Simulation summary

* amorphous SiO2 surface bearing 4.1 OH groups per nm², reaction O-H* + AlEt3 → O-AlEt2* + C2H6 (AlEt3 = triethylaluminium) at a full inhibitor layer of (dimethylamino)trimethylsilane (bound by SiMe3(NMe2) + H* → SiC3H9* + C2H7N; 2.8 per nm²), in-plane cell area 1.45 nm²: r2SCAN+rVV10 (remark: not checked against measurements; one patch of a glass that a learned potential made; the slab has a lower form) apparent activation energy relative to the separated reactants 0.93 eV, E_a from the adsorbed state 1.62 eV, increase in TS energy caused by the inhibitor, relative to the uninhibited surface, each at its best site 1.95 eV, reaction energy before product desorption, relative to the separated reactants -2.14 eV, reaction energy including product desorption, relative to the separated reactants -2.02 eV
* Zr(NEtMe)4 adsorbed on TiN(111), with a full layer of NH in the places of the next N, not dissociated, surface concentration 0.68E14 cm-2: r2SCAN+rVV10 (remark: not checked against measurements; an idealized termination) adsorption energy E_ads (negative = exothermic) -0.98 eV